First-principles data

| crystal | symmetry | case | functional | remark | result |
|---|---|---|---|---|---|
| surface Al(CH3)2Cl splitting into Al(CH3)Cl and CH3, all adsorbed, on Al/Co-terminated CoAl(110) precovered with 3.3 PF3 per nm² | - | 0.91 nm² cell | RPBE//rev-vdW-DF2 | - | ETS relative to the gas-phase reactant 0.64 eV; ETS(covered) − ETS(clean), both relative to the gas phase 0.85 eV |
| otherwise unpassivated GaN(11-20) surface | - | reaction H2O(g) + C2H5* → OH* + C2H6(g) (exchange with a surface group; the molecule's H atom bonds to the surface group's C atom, and the rest of the molecule stays on the surface) at a surface Ga atom, a neighbouring N bears H, 1.14 nm² cell | transition-state theory on rev-vdW-DF2//r2SCAN+rVV10 | not checked against measurements | decadic logarithm of the rate per available site in 1/s, from the gas phase over the barrier, at 1 Torr and 700 °C 2.8; decadic logarithm of the rate per available site in 1/s, from the gas phase over the barrier, at 1 Torr and 900 °C 2.7; decadic logarithm of the rate per available site in 1/s, from the gas phase over the barrier, at 1 Torr and 1100 °C 2.7; log10 k_ads→TS (k in s⁻¹) at 700 °C 7.0; log10 k_ads→TS (k in s⁻¹) at 900 °C 8.0; log10 k_ads→TS (k in s⁻¹) at 1100 °C 8.8 |
| In-Ga-Zn oxide (amorphous, 2:3:1 metal atomic ratio) | - | Zn atom (bonded to 5 O; 3.46 Å from the defect) at an O vacancy (charge 0; the missing O was bonded to 1 In and 2 Ga; nearest metals Ga at 1.7 Å, Ga at 1.8 Å, In at 2.6 Å, In at 3.2 Å and Zn at 3.5 Å) | LAK on r2SCAN geometries | such values missed their lab check; a learned potential made the glass | ⁶⁷Zn quadrupolar coupling constant C_Q -24.2 MHz |
| SiI3CH3* → CH3* + SiI3* on the Si-terminated ZrSi2(021) surface (c < a < b) | - | - | RPBE//rev-vdW-DF2 | not checked against measurements | reaction energy E_rxn, non-interacting separate adsorbates -0.96 eV |
| interstitial Y in amorphous W4N | - | relaxed from the largest voids, mean over sites | r2SCAN | a learned potential made the glass | Bader charge of Y at the saddle point of the lowest-barrier hop 1.57 e; atoms-in-molecules (AIM) volume of Y at the saddle of the easiest diffusion jump 13.2 Å3; μ(Y) at the saddle point, lowest-barrier hop 0 Bohr magnetons; nearest-neighbor distance of Y at the saddle point of the lowest-barrier hop 2.32 Å |
| otherwise H-passivated 4H-SiC(0001) surface with bilayer-high steps | - | reaction SiH2Cl* + H* → SiH2* + HCl(g) (elimination from an adsorbed fragment; the group's Cl leaves with the other site's H, and its Si atom bonds to that site) at an atom of a step's edge and a top atom bonded to it (C-SiH2Cl and Si-H), 2.62 nm² cell | transition-state theory on ωB97M-V//r2SCAN+rVV10 | not checked against measurements; the reference surface relaxed to a lower form | log10 of the rate coefficient for crossing the barrier, in s⁻¹, at 1100 °C 2.7; log10 of the rate coefficient for crossing the barrier, in s⁻¹, at 1350 °C 4.5; log10 of the rate coefficient for crossing the barrier, in s⁻¹, at 1600 °C 5.8 |
| Cu2Al3 | P-3m1 | substitutional N (N_Cu) in the off-centre configuration | RPBE | not checked against measurements; a lower pair with a displaced host atom isn't counted | formation energy relative to the most stable N site in the extreme Cu-rich limit, where a native defect has zero formation energy 0.06 eV |
| β-Si3N4(0001) with 6.0 NH2 and 6.0 NH per nm² | - | reaction Al-N-H* + TiCl4 → Al-N-TiCl3* + HCl (next cycle's ligand exchange; following N-H* + AlMe3 → N-AlMe2* + CH4 and then N-AlMe2* + NH3 → N-AlMe(NH2)* + CH4 and then N-AlMe(NH2)* + NH3 → N-Al(NH2)2* + CH4; the grafted Al is bonded to one N and two NH2 of the surface), 1.50 nm² cell | transition-state theory on RPBE//r2SCAN+rVV10 | r2SCAN+rVV10 missed its lab check on barriers | log10 surface reaction rate constant (s⁻¹, from the adsorbed state, 100 °C) -6.8; log10 surface reaction rate constant (s⁻¹, from the adsorbed state, 200 °C) -2.6; log10 surface reaction rate constant (s⁻¹, from the adsorbed state, 300 °C) 0.0; log10 surface reaction rate constant (s⁻¹, from the adsorbed state, 400 °C) 1.9 |
| rutile titanium(IV) oxide | - | Mn substitutional on Ti (Mn_Ti), charge +1, spin 2, about C1 symmetry, nucleus: Ti with 6 O at 1.81 to 2.19 Å, 3.82 Å from the atom with the most spin, mean of 2 alike | HSE06 | not checked against measurements; a lower, rearranged state exists; the sign means little, as η is near 1 | CQ(⁴⁷Ti) 23.8 MHz; electric field gradient asymmetry parameter 1 |
| Si2N2O (amorphous) | - | reaction Si-N + CH3OH → Si-OCH3 + H-N of one molecule with one Si-N bond, at one 1.69 Å bond picked as typical, with the attacked Si bonded to 1 O and 3 N, and the leaving N to 3 Si at angles of 90° and 156° to the bond, with the molecule beside it, before it reacts | r2SCAN+rVV10 | a learned potential made the glass; other bonds change too | Si(attacked)–N(leaving) distance 1.71 Å; internuclear distance r between the attacked silicon and the oxygen of the attacking molecule 3.08 Å; d(O_molecule–H_transferred) 1.00 Å; separation between the departing nitrogen and the hydrogen being transferred 2.30 Å |
| amorphous InGaZnO4 cooled from the melt at 3 K/ps | - | O atom (neighbours Ga at 1.96 Å (which has 4 O), In at 2.09 Å (5 O), In at 2.17 Å (5 O), Zn at 2.25 Å (5 O); 1.8 Å from the defect) at an O vacancy (charge +2; the missing O was bonded to 2 In and 1 Ga; nearest metals In at 2.0 Å, Ga at 2.1 Å, Ga at 2.5 Å, In at 2.7 Å and Ga at 3.3 Å) | HSE06 on r2SCAN geometries | such values missed their lab check; a learned potential made the glass | C_Q (e²qQ/h) of ¹⁷O -3.00 MHz; quadrupolar asymmetry parameter ηQ 0.34 |
| hafnium zirconate | Pc | oxygen–zirconium divacancy (Vac_O–Vac_Zr), on the O site with 1 Hf + 2 Zr neighbours at a mean 2.11 Å, net spin 0 μB at charge 0 and 1 μB at charge -1 | DD-r2SCAN | one charge is never the lowest (negative U); such values missed their lab check | effective mode energy in charge state 0, one-dimensional 0/-1 configuration coordinate 76 meV; E(q = -1, Req of q = 0) − E(q = -1, Req of q = -1) 4.00 eV; Huang–Rhys factor on the q = -1 potential energy surface, starting from the q = 0 structure 120; effective mode energy in charge state -1, one-dimensional 0/-1 configuration coordinate 33 meV |
| interstitial Cl near the interface of amorphous HfO2 on amorphous InGaZn4O7 | - | 3.2 Å into the amorphous InGaZn4O7 from interface 2, bonded to 3 Hf + 1 In + 1 Zn at charge +3, bonded to 2 Zn at charge -1, Fermi level at the VBM of amorphous InGaZn4O7, against Cl2 molecules | r2SCAN | one site in one model; includes a wider rearrangement of the stack; not converged with the cell's size; its depth differs with its charge; not checked against measurements | defect formation energy E_f for q = +2 0.92 eV |
| cubic indium sesquioxide | - | Mo-O pair (Mo_In–O_i), in its lowest form at each charge | r2SCAN | not checked against measurements | ε(+1/+3) − Ev 0.32 eV; ∂(ε(+3/+1) − E_VBM)/∂P -16 meV/GPa; pressure coefficient of the (+3/+1) transition level relative to the conduction band, as depth below the CBM 50 meV/GPa |
| gallium monophosphide | - | Mg-Zn pair (Mg_Ga–Zn_Ga), charge -1, spin 1/2, about Cs symmetry, nucleus: P with 4 Ga at 2.35 to 2.37 Å, 3.73 Å from the atom with the most spin, mean of 2 alike | r2SCAN on HSE06 geometries | probably depends on the cell's size | Voronoi atomic spin population ρ 0.028 electrons |
| polar orthorhombic (Pca21) ZrO2 with Ho on 6.25% of the cation sites and compensating vacancies on 1.56% of the O sites | - | stress-free, one quasi-random Zr30Ho2O63 cell, lowest unconstrained path found for polarization reversal in 32 formula units | PBEsol | not checked against measurements | ferroelectric switching barrier 27.0 meV per formula unit |
| interstitial Li near the interface of amorphous SiO2 on amorphous InGaZnO4 | - | 0.7 Å into the amorphous SiO2 from interface 2, bonded to 3 O at charge +1 | r2SCAN | one site in one model; shallow levels aren't counted | lowest-formation-energy charge state across the whole amorphous InGaZnO4 band gap 1 e |
| reaction RhCp(CO)2* → RhCp(CO)* + CO* on Rh(211) precovered with 1.7 (Cp) per nm² | - | 1.78 nm² cell | harmonic transition-state theory on optB88-vdW//rev-vdW-DF2 | the same calculation in rev-vdW-DF2 missed its lab check on clean surfaces' barriers; the layer rearranges into a higher form than its reference, and a lower one may exist; an adsorbate's ring lies on the surface, and has nearly left its metal; the search may have missed a lower arrangement of the layer; may be too fast, as any rise to the separated fragments isn't counted | log10 of the rate constant of the forward reaction in s⁻¹ at 200 °C 11.0; log10 of the rate constant of the forward reaction in s⁻¹ at 300 °C 11.4; log10 of the rate constant of the forward reaction in s⁻¹ at 400 °C 11.6 |
| amorphous oxide of In and Ga in the atomic ratio 1:2 | - | Ga atom (neighbours O at 1.87, 1.88, 1.92, 1.97 and 2.06 Å; nearest metal Ga at 2.87 Å; 2.35 Å from the defect) at interstitial H (charge +1; as a hydroxyl; nearest metals Ga at 2.3 Å, Ga at 2.4 Å, In at 2.8 Å, Ga at 3.0 Å and Ga at 3.0 Å) | LAK on r2SCAN geometries | such values missed their lab check; a learned potential made the glass | ⁷¹Ga NMR quadrupolar coupling parameter C_Q -17.9 MHz; quadrupolar asymmetry parameter ηQ 0.17 |
| molybdenum | Im-3m | (100) cleavage through a layer of substitutional La on Mo sites, 2.52 La per nm² or 1 per 4 primitive cells of the plane, neutral cell, cut between atomic planes 1.58 Å apart | r2SCAN | r2SCAN probably overstates the clean faces' magnetism | cleavage stress σ at an opening of 0.25 Å (unrelaxed) 24.3 GPa; cleavage stress σ at an opening of 0.45 Å (unrelaxed) 31.1 GPa; cleavage stress σ at an opening of 0.65 Å (unrelaxed) 32.7 GPa; cleavage stress σ at an opening of 0.9 Å (unrelaxed) 30.5 GPa; cleavage stress σ at an opening of 1.4 Å (unrelaxed) 22.0 GPa; cleavage stress σ at an opening of 2.2 Å (unrelaxed) 11.0 GPa |
| amorphous In-Ga-Zn oxide (In:Ga:Zn = 1:3:6) | - | O atom (neighbours Ga at 1.81 Å (which has 4 O), Zn at 1.89 Å (4 O), Zn at 1.93 Å (3 O); 3.2 Å from the defect) at an O vacancy holding one H (charge -1; as H on metal; the missing O was bonded to 1 Ga and 3 Zn; nearest metals Zn at 1.7 Å, Ga at 1.8 Å, Zn at 2.1 Å, Zn at 2.1 Å and Ga at 3.4 Å) | r2SCAN ΔSCF | not checked against measurements; a learned potential made the glass; it may ionize in a larger cell; metals trap two of the electrons, and in HSE06 such forms are almost never as stable as charge +1; without the cell's charged background, about 0.2 eV higher per unit of positive charge | ΔBE(O 1s) relative to the O mean in the defect-free film -0.42 eV |
| In-Ga-Zn oxide (amorphous, 5:1:6 metal atomic ratio) | - | O atom (bonded to 1 In and 2 Zn at 1.94 to 2.15 Å), defect-free, quenched sample 7 | HSE06 on r2SCAN geometries | such values missed their lab check; a learned potential made the glass | C_Q (e²qQ/h) of ¹⁷O -3.54 MHz |
| second saddle point along the reaction path for Ta–O bond rupture by H3PO4 in water-solvated TaO(OH)2-OTaO(OH)2 (cluster model for Ta2O5) | - | 4 further explicit waters, etchant at 1 mol/L, a path on which the metal first binds the new group; at this point: Ta-O forms | B3LYP-D4/C-PCM | - | tantalum–oxygen separation along the bond to the leaving group 1.929 Å; modulus of the imaginary frequency ωi 69 cm-1; forming Ta–O bond distance 2.843 Å; angle θ between the incipient bond and the bond to the leaving group (LG) 82 deg |
| zirconium(IV) silicate | I41/amd | F substitutional on O (F_O), charge 0, spin 1/2, about Cs symmetry, nucleus: O with 1 Si at 1.62 Å and 2 Zr at 2.12 to 2.19 Å, 2.12 Å from the atom with the most spin | HSE06 | this charge is never the stable one | p-orbital spin population in the atom's PAW sphere 0.001 electrons |